Task: estimate the DFT (r2SCAN) result for TaNbN2 (space group Cmc2_1).
Answer: mean atomic volume 10.8 Å3/atom

Task: estimate the PET-OMat-S (machine-learned potential) result for K2Na2PCl (space group Pmn2_1).
Answer: mean atomic volume 29.7 Å3/atom